Computed values

crystal; space group; functional; remark; top optical phonon [cm⁻¹]
Hf4Zr4C3N5; Cm, No. 8; PET-MAD-S 1.6 (machine-learned potential); without LO-TO splitting; 610